Compound  Symmetry  Case  Functional  Remark  Result
Mg2SnCdSe4  C2/m  (010)-plane biaxial strain: -1.5%  GGA-PBEsol  doubtful: the gap is so narrow that the bands may be inverted  mh* (harmonic average over directions) 0.424 m0
PbMnWO6  P312  -  WC  -  largest atomic spin magnetic moment 2.666 μB
NbRh2Co  P4/mmm  -  RPA@r2SCAN  doubtful: it includes the strain energy of another functional's geometry  E_form -0.37 eV atom⁻¹
Mg3CdWO6  R3m  -  MS-B86bl  -  density of states within about 0.4 eV of the Fermi energy 0.406 states/eV per atom
In2Al2NAs3  Pmm2  lattice fixed to that of In2Al2NP3  HSE  doubtful  computed minimum direct band gap 0.366 eV
RuRhP  F-43m  -  GGA-PBEsol  without LO-TO splitting  highest phonon wavenumber at q = 0 (without LO–TO splitting) 351 cm-1
C14H12N2S4  P-1  P = 2 GPa  HSE06+D3  -  cell volume per atom 10.2 Å³/atom
LaMnSbO6  P312  P = 6 GPa  HSE  -  largest atomic spin magnetic moment 2.731 μB
CoNi4Cu3  P2/m  +1% biaxial strain in the (001) plane  HSE  -  density of states within about 0.2 eV of the Fermi energy 0.272 states/eV per atom; near-EF spin polarization -17.85 %; largest atomic spin magnetic moment 2.230 μB
Sb2AsTe  R-3m  -  PET-OMat-S (machine-learned potential)  without LO-TO splitting  highest phonon wavenumber at q = 0 (without LO–TO splitting) 145 cm-1
LuAlH6  R-3m  -  r²SCAN  -  cell volume per atom 8.0 Å³/atom
YFeIn5  P4/mmm  -  MACE-MPA-0 (machine-learned potential)  -  bulk elastic modulus 68 GPa
Cd5Hg3S8  P3m1  -  Stillinger-Weber (force field)  -  bulk elastic modulus 64 GPa
Ga4AlAs5  I-4  (001)-plane biaxial strain: +1.5%  MACE-MPA-0 (machine-learned potential)  -  lowest zone-centre optic mode frequency (negative when imaginary) 83.77 cm-1
ScPd6Sb  P4/mmm  (100)-plane biaxial strain: +2.4%  LAK  -  density of states within about 0.2 eV of the Fermi energy 0.375 states/eV per atom
Li2Se2SbPS2  Pm  lattice fixed to that of Li2Se2AsPS2  GGA-PBEsol  -  mean distance to the closest neighbouring atom 2.403 Å; average distance from the Sb site to its first coordination shell 2.382 Å